{"formula": "HNiSe2", "sg": "#31", "xc": "BEEF-vdW", "remark": "doubtful: it includes the strain energy of another functional's geometry", "formation energy from the elements [eV/atom]": -0.09}